DFT results

| crystal | space group | system | functional | remark | result |
|---|---|---|---|---|---|
| Co4In3Mn | No. 166 | (0001) plane strained biaxially by +1% | r2SCAN | doubtful | mean atomic volume 14.5 Å³ per atom |
| Cl3PbRb | No. 148 | - | LDA | doubtful: it includes the strain energy of another functional's geometry | E_form -1.60 eV per atom |
| CoGdGe3 | No. 107 | - | PBEsol | - | compression modulus 110 GPa |
| Co7Fe | No. 47 | - | PBEsol+SOC | - | electronic density of states near the Fermi level (within about 0.2 eV) 1.068 states/eV per atom; max. atomic spin moment ms 2.549 μ_B; magnitude of the largest atomic orbital magnetic moment 0.080 μ_B |
| Zr2HgSn | P4/mmm | - | RPA@r²SCAN | - | E_form -0.36 eV per atom |
| Hg3ZnTe4 | R3m | - | PBEsol | - | Voigt–Reuss–Hill shear modulus 15.41 GPa; E_Hill 41.33 GPa; elastic modulus C11 66.71 GPa; elastic modulus C12 32.62 GPa; elastic modulus C13 29.09 GPa; elastic modulus C33 75.29 GPa |
| FeNi2Sb | No. 225 | - | r2SCAN | not the ground state | electronic density of states near the Fermi level (within about 0.2 eV) 0.620 states/eV per atom; mean Fermi velocity ⟨vF⟩ 4.139 10⁵ m/s; DOS spin polarization near EF -42.65 %; Voigt–Reuss–Hill shear modulus 39.87 GPa; E_Hill 110.6 GPa; elastic modulus C11 184.6 GPa |
| HfN4TiV2 | No. 25 | +1.6% strain applied along the [001] axis | r2SCAN | - | electronic density of states near the Fermi level (within about 0.2 eV) 0.588 states/eV per atom; total energy per atom referenced to zero strain 3.117 meV/atom; uniaxial stress (tension positive) 6.342 GPa |
| CaLi2SiTe4 | No. 121 | - | PET-OMat-S (machine-learned potential) | - | Voigt–Reuss–Hill shear modulus 9.36 GPa; E_Hill 25.00 GPa; elastic modulus C11 40.01 GPa; elastic modulus C12 12.37 GPa; elastic modulus C13 22.31 GPa; elastic modulus C33 34.45 GPa |
| AgB2CuSe4 | No. 82 | (001) plane strained biaxially by +1.5% | PET-MAD-S 1.6 (machine-learned potential) | - | total energy per atom referenced to zero strain 2.624 meV/atom; average in-plane stress (tensile positive) 1.500 GPa |
| C5H4N2O3Se2 | No. 2 | at 2 GPa | DD-RSH-CAM | - | theoretical direct band gap 4.256 eV |
| La2O6PbZr | No. 155 | - | PBEsol | - | mean atomic volume 17.0 Å³ per atom |
| C15 Al2U | - | +0.8% strain applied along the [001] axis | r2SCAN | doubtful | mean atomic volume 19.2 Å³ per atom |
| AgDyLa2 | No. 139 | - | HSE06 | - | electronic density of states near the Fermi level (within about 0.2 eV) 0.915 states/eV per atom; DOS spin polarization near EF 3.98 %; max. atomic spin moment ms 5.175 μ_B |
| LaPb2PtSi | No. 107 | +2.4% strain applied along the [110] axis | LAK | - | electronic density of states near the Fermi level (within about 0.2 eV) 0.271 states/eV per atom |
| CdO4SnZn | No. 10 | - | HSEsol | - | theoretical band-gap energy 2.27 eV |